Simulation summary

gas-phase ligand-exchange reaction SiH$_{2}$I$_{2}$ + SiH$_{3}$N(CH$_{3}$)$_{2}$ → SiHI$_{2}$N(CH$_{3}$)$_{2}$ + SiH$_{4}$ by r2SCAN-D4//ωB97X-D3(BJ) (remark: not checked against measurements) => molar reaction enthalpy Δ$_{r}$H at T = 298 K -29.2 kJ mol⁻¹
gas-phase reaction InCp + H2O → In(OH) + CpH by PBE0-D3(BJ) (remark: not checked against measurements) => ΔH(298 K) of reaction 73.6 kJ mol⁻¹, entropy change of the reaction at 298 K and 1 bar 28 J/(mol K)
the gas-phase reaction Mo(OtBu)6 + NH3 → Mo(NH2)(OtBu)5 + tBuOH by r2SCAN-D4//PBE0-D3(BJ) (remark: not checked against measurements) => ΔH(298 K) of reaction 41.4 kJ mol⁻¹
gas-phase reaction Sb(NMe2)3 → SbH(NMe2)2 + MeN=CH2 by PBE0-D3(BJ) (remark: not checked against measurements) => ΔH(298 K) of reaction 117.0 kJ mol⁻¹, entropy change of the reaction at 298 K and 1 bar 178 J/(mol K)
gas-phase reaction HF + cyclo[CH2SiH2CH2SiH2] → CH3SiH2CH2SiH2F, second reactant: a molecular model of a carbosilane ring of two Si; surface modeled: a low-k organosilicate by PBE0-D3(BJ)//ωB97X-D3(BJ) (remark: not checked against measurements) => molar reaction enthalpy Δ$_{r}$H at T = 298 K -206.8 kJ mol⁻¹
gas-phase reaction Mo(iPrCp)2H2 → Mo(iPrCp)2 + H2 by r2SCAN-D4//PBE0-D3(BJ) (remark: not checked against measurements) => ΔH(298 K) of reaction 111.9 kJ mol⁻¹
gas-phase reaction CH3CH2CCH → CH2CCH + CH3 by CCSD(T)//PBE0-D3(BJ) => enthalpy change for the reaction at 298 K 327.8 kJ mol⁻¹
gas-phase reaction Si2Cl6 + HF → SiFCl3 + SiHCl3 by r2SCAN-D4//PBE0-D3(BJ) (remark: not checked against measurements) => ΔH(298 K) of reaction -141.0 kJ mol⁻¹
gas-phase abstraction reaction of BBr$_{3}$ with SiCl$_{3}$ to give BBr$_{2}$ and SiBrCl$_{3}$ by PW6B95-D3(BJ)//ωB97X-D3(BJ) => molar reaction enthalpy Δ$_{r}$H at T = 298 K 34.1 kJ mol⁻¹
gas-phase reaction PH2(OiPr) → PH3 + Me2CO by CCSD(T)//PBE0-D3(BJ) (remark: not checked against measurements) => ΔH(298 K) of reaction 43.9 kJ mol⁻¹
gas-phase reaction Ru3(CO)12 → Ru3(CO)11 + CO by PBE0-D3(BJ) (remark: the same calculation in ωB97M-V missed its lab check) => enthalpy change for the reaction at 298 K 165.5 kJ mol⁻¹, Δ$_{r}$S(298 K, 1 bar) 170 J/(mol K)
gas-phase ligand-exchange reaction RhCl(CO)$_{2}$ + AlI$_{3}$ → RhI(CO)$_{2}$ + AlClI$_{2}$ by PBE0-D3(BJ)//ωB97X-D3(BJ) (remark: not checked against measurements) => molar reaction enthalpy Δ$_{r}$H at T = 298 K -38.1 kJ mol⁻¹
gas-phase reaction W(NtBu)2(NMe2)2 → W(NtBu)2H(NMe2) + MeN=CH2 by r2SCAN-D4//PBE0-D3(BJ) (remark: not checked against measurements) => ΔH(298 K) of reaction 163.9 kJ mol⁻¹
the gas-phase reaction Si(CH3)3(OC(CF3)(CHC(CF3)(O))) → Si(CH3)(OC(CF3)(CHC(CF3)(O))) + C2H6 by PBE0-D3(BJ) (remark: not checked against measurements; a ground state's spin is unsure) => enthalpy change for the reaction at 298 K 179.0 kJ mol⁻¹, Δ$_{r}$S(298 K, 1 bar) 139 J/(mol K)
gas-phase reaction Si3H8 → Si2H6 + SiH2 by ωB97M-V//PBE0-D3(BJ) (remark: not checked against measurements) => enthalpy change for the reaction at 298 K 222.8 kJ mol⁻¹
the gas-phase reaction Al(CH3)2I → Al(CH3)2 + I by rev-vdW-DF2//PBE0-D3(BJ) (remark: not checked against measurements) => enthalpy change for the reaction at 298 K 344.3 kJ mol⁻¹
gas-phase reaction AlF3 → AlF2 + F by rev-vdW-DF2//PBE0-D3(BJ) (remark: not checked against measurements) => enthalpy change for the reaction at 298 K 640.5 kJ mol⁻¹
gas-phase oxidative addition Ru(chd)(CO)2 + SiH2Cl2 → RuH(SiHCl2)(chd)(CO)2, chd: 1,3-cyclohexadiene by PBE0-D3(BJ)//ωB97X-D3(BJ) (remark: the same calculation in ωB97M-V missed its lab check on transition metals' reaction enthalpies; a species has a lower, rearranged form; the bond is only partly broken in the product) => molar reaction enthalpy Δ$_{r}$H at T = 298 K -131.4 kJ mol⁻¹
gas-phase reaction AlH2(CH3CH(CH3)O) → AlH3 + CH3C(CH3)O by CCSD(T)//PBE0-D3(BJ) (remark: the same calculation in ωB97M-V missed its lab check) => enthalpy change for the reaction at 298 K 190.1 kJ mol⁻¹
the gas-phase reaction SiH3I → SiH2 + HI by r2SCAN+rVV10//PBE0-D3(BJ) (remark: not checked against measurements) => enthalpy change for the reaction at 298 K 323.0 kJ mol⁻¹
gas-phase reaction AlMe2(NEtMe) → AlMe2(NHMe) + C2H4 by ωB97M(2)//PBE0-D3(BJ) (remark: not checked against measurements) => ΔH(298 K) of reaction 77.6 kJ mol⁻¹
the gas-phase reaction Ru(chd)(CO)2 + Si(OH)(CH3)(OSiH3)2 → RuH(OSi(CH3)(OSiH3)2)(chd)(CO)2, second reactant: a molecular model of a silanol beside a methyl; surface modeled: a low-k organosilicate; chd: 1,3-cyclohexadiene by PBE0-D3(BJ)//ωB97X-D3(BJ) (remark: not checked against measurements; the new group bends back onto the metal, which a surface may not allow) => molar reaction enthalpy Δ$_{r}$H at T = 298 K -48.9 kJ mol⁻¹
the gas-phase reaction SiCl(CH3)3 + SiH(NH2)3 → SiH(CH3)3 + SiCl(NH2)3, second reactant: a molecular model of a hydride on nitride; surface modeled: silicon nitride by PBE0-D3(BJ)//ωB97X-D3(BJ) (remark: not checked against measurements) => molar reaction enthalpy Δ$_{r}$H at T = 298 K -1.8 kJ mol⁻¹
the gas-phase reaction Cl2 → 2 Cl by PBE0-D3(BJ) (remark: not checked against measurements) => enthalpy change for the reaction at 298 K 244.2 kJ mol⁻¹, Δ$_{r}$S(298 K, 1 bar) 108 J/(mol K)